DFT results

We ran TASK on an O vacancy near the interface of SiO2 on Si(110) (5.5 Å into the amorphous SiO2 from interface 2, at a site bonded to 2 Si) (remark: one site in one model; shallow levels aren't counted) and found that its stable charge across the gap of Si is 0.00 e.